First-principles data

Within HSE06, a nitrogen–silicon divacancy (Vac_N–Vac_Si) in β-silicon nitride (charge +1, spin 1, on the N site with 3 Si at a mean 1.73 Å, about C1 symmetry, nucleus: N with 2 Si at 1.64 Å, 3.09 Å from the atom with the most spin) is found to have a smallest-magnitude principal value of the ¹⁴N hyperfine tensor of 9.12 MHz, a ¹⁴N HFC principal value Aii (second largest in magnitude) of 10.5 MHz, an A(¹⁴N) principal value (largest in magnitude) of 17.1 MHz and a core-polarization contribution to the ¹⁴N isotropic hyperfine coupling constant of -2.80 MHz.